Computed values

crystal & case & functional & remark & result \\
\hline
chlorine-on-oxygen substitutional defect in amorphous indium-gallium-zinc oxide (In:Ga:Zn molar ratio of 2:3:1) & at an O site originally bonded to Ga at 1.84 Å, Ga at 1.87 Å, In at 2.07 Å, Fermi level at the conduction band minimum, against ½Cl2 and ½O2 & r2SCAN & a learned potential made the glass; not checked against measurements; one site in one model & defect formation energy, q = +1 2.24 eV \\
SiF adsorbed on the Si-terminated Mo5Si3(110) surface & - & r2SCAN+rVV10//rev-vdW-DF2 & the same calculation in rev-vdW-DF2 missed its lab check & E_form (ref. HF(g), SiH4(g), H2(g)) -1.69 eV \\
O adatom on Ni(111) & - & r2SCAN+rVV10//rev-vdW-DF2 & the same calculation in rev-vdW-DF2 missed its lab check & formation energy referenced to gas-phase H2O and H2 -0.16 eV \\
CH3N/Ir(111) adsorption system & - & r2SCAN+rVV10//rev-vdW-DF2 & the same calculation in rev-vdW-DF2 missed its lab check & E_form (ref. CH4(g), NH3(g), H2(g)) 0.41 eV \\
P2 adsorbed on Ru/Si-terminated CsCl-type RuSi(110) & - & optB88-vdW//rev-vdW-DF2 & the same calculation in rev-vdW-DF2 missed its lab check & formation energy referenced to gas-phase PH3 and H2 -1.50 eV \\
CH2CHCHCCHCH/Cu(111) adsorption system & - & r2SCAN+rVV10//rev-vdW-DF2 & the same calculation in rev-vdW-DF2 missed its lab check & formation energy referenced to gas-phase CH4 and H2 7.90 eV \\
water molecule taken up intact or as two OH groups by an amorphous oxide of indium, gallium and zinc in the atomic ratio 2:1:3 & at a site beside a void where it rests at charge 0 as two hydroxyls, with O bonded to Zn at 2.08 Å, In at 2.20 Å, In at 2.30 Å, and O bonded to Zn at 2.00 Å, Zn at 2.01 Å, Zn at 2.31 Å, Fermi level at the conduction band minimum, against water vapour & DD-PBE0 & a learned potential made the glass; not checked against measurements, and a related check on crystals missed; without dispersion; one site in one model; includes a lasting rearrangement of the glass & defect formation energy, q = 0 -0.92 eV \\
an O vacancy near the interface of amorphous HfO2 on amorphous InGa3Zn2O8 & 2.5 Å into the amorphous InGa3Zn2O8 from interface 1, at a site bonded to 2 Ga + 1 In, Fermi level at the VBM of amorphous InGa3Zn2O8, against O2 molecules & r2SCAN & one site in one model; not checked against measurements & formation energy (q = 0) 3.33 eV \\
molecular O2 trapped interstitially in an amorphous In/Ga/Zn oxide, In:Ga:Zn = 4:1:1 & at a site beside a void where it rests at charge 0 as a triplet O2 molecule, with O bonded to no metal, and O bonded to no metal, Fermi level at the conduction band minimum, against O2 gas & DD-PBE0 & a learned potential made the glass; not checked against measurements, and a related check on crystals missed; without dispersion; one site in one model & defect formation energy, q = 0 1.16 eV; defect formation energy, q = -1 0.43 eV; defect formation energy, q = -2 -0.58 eV \\
cyclo[CH(SiH2)CHCHCHCH] on Si-terminated C54 TiSi2(111) & - & rev-vdW-DF2 & this method missed its lab check & E_form (ref. SiH4(g), CH4(g), H2(g)) 5.28 eV \\
CH* on the Ni-terminated δ-Ni2Si(100) surface (axes b < a < c) & - & RPBE//rev-vdW-DF2 & the same calculation in rev-vdW-DF2 missed its lab check & formation energy referenced to gas-phase CH4 and H2 1.99 eV \\
oxygen vacancy in amorphous In–Ga–Zn–O (In:Ga:Zn = 1:3:6) & mean over 3 sites with 1 In + 1 Ga + 2 Zn around the O site, Fermi level at the conduction band minimum, against ½O2 & HSE06 & a learned potential made the glass; not checked against measurements; some of its traps are shallow in r2SCAN, and may ionise in a larger cell & defect formation energy, q = 0 3.62 eV \\
Me-amd adsorbed on Al/Ni-terminated NiAl(110) precovered with 5.3 Al(CH3) per nm² & 0.94 nm² cell, Me-amd: N,N'-dimethylacetamidinate & rev-vdW-DF2 & this method missed its lab check on clean surfaces; an adsorbed state may be short-lived & E_form (ref. CH4(g), NH3(g), H2(g)) 4.18 eV; shift in adsorption energy vs. the clean surface (positive if weaker) 1.00 eV \\
cyclo[C(CHCH3)CHCHCHCHCH] surface species on molybdenum (110) & - & r2SCAN+rVV10//rev-vdW-DF2 & the same calculation in rev-vdW-DF2 missed its lab check & formation energy referenced to gas-phase CH4 and H2 5.59 eV \\
CH2C/Ru(10-15) adsorption system & - & RPBE//rev-vdW-DF2 & the same calculation in rev-vdW-DF2 missed its lab check & formation energy referenced to gas-phase CH4 and H2 2.02 eV \\
molecular O2 trapped interstitially in an amorphous In/Ga/Zn oxide, In:Ga:Zn = 1:1:2 & at a site beside a void where it rests at charge 0 as a triplet O2 molecule, with O bonded to no metal, and O bonded to no metal, Fermi level at the conduction band minimum, against O2 gas & HISS & a learned potential made the glass; not checked against measurements, and a related check on crystals missed; without dispersion; one site in one model & defect formation energy, q = 0 1.28 eV; defect formation energy, q = -1 0.48 eV; defect formation energy, q = -2 -0.15 eV \\
N on O's site in amorphous In-Zn oxide (In:Zn = 2:1) & at an O site originally bonded to Zn at 1.98 Å, In at 2.12 Å, In at 2.12 Å, In at 2.59 Å, Fermi level at the conduction band minimum, against ½N2 and ½O2 & HSE06 (relaxed in HSE06) & a learned potential made the glass; not checked against measurements, and a related check on crystals missed; one site in one model & defect formation energy, q = +1 5.36 eV; defect formation energy, q = 0 4.86 eV; defect formation energy, q = -1 4.27 eV \\
CH3O adsorbed on the Al-terminated Al3Ti(110) surface & - & r2SCAN+rVV10//rev-vdW-DF2 & the same calculation in rev-vdW-DF2 missed its lab check & E_form (ref. CH4(g), H2O(g), H2(g)) -0.23 eV \\
PtCl(CO)2 on the Si-terminated PtSi(011) surface (axes b < a < c) & - & rev-vdW-DF2 & this method missed its lab check; a bond is so stretched that an adsorbate may be little more than its pieces; some starts fell apart, so it may be short-lived & energy of formation from Pt(s), CH4(g), H2O(g), HCl(g) and H2(g) 2.89 eV \\
fluorine substituting for oxygen in amorphous InGaZnO4 generated with a cooling rate of 3 K/ps & at an O site originally bonded to Ga at 1.85 Å, Zn at 1.97 Å, Zn at 2.14 Å, In at 2.21 Å, Fermi level at the conduction band minimum, against ½F2 and ½O2 & HISS & a learned potential made the glass; not checked against measurements; one site in one model; includes a lasting rearrangement of the glass & defect formation energy, q = -1 0.64 eV \\
CH3C on Al-terminated gamma-TiAl(110) & - & optB88-vdW//rev-vdW-DF2 & the same calculation in rev-vdW-DF2 missed its lab check & formation energy referenced to gas-phase CH4 and H2 1.43 eV \\
CHCHCHCHCH adsorbed on Rh(111) precovered with 3.0 I per nm² & 1.01 nm² cell & optB88-vdW//rev-vdW-DF2 & the same calculation in rev-vdW-DF2 missed its lab check on clean surfaces & formation energy referenced to gas-phase CH4 and H2 4.38 eV; shift in adsorption energy vs. the clean surface (positive if weaker) 0.25 eV \\
interstitial oxygen in amorphous gallium zinc oxide (Ga:Zn = 1:5) & at a site where it rests at charge 0 as a peroxide ion, with O bonded to Zn at 2.03 Å, Zn at 2.04 Å, and O bonded to Zn at 1.90 Å, Zn at 2.16 Å, Fermi level at the conduction band minimum, against ½O2 & r2SCAN & a learned potential made the glass; not checked against measurements, and a related check on crystals missed; one site in one model & defect formation energy, q = 0 0.73 eV; defect formation energy, q = -2 -1.58 eV \\
N on O's site in amorphous In-Ga-Zn oxide (In:Ga:Zn = 2:1:1) & mean over sites, Fermi level at the conduction band minimum, against ½N2 and ½O2 & r2SCAN & a learned potential made the glass; not checked against measurements, and a related check on crystals missed; a single hole may be bound too weakly & defect formation energy, q = 0 4.67 eV \\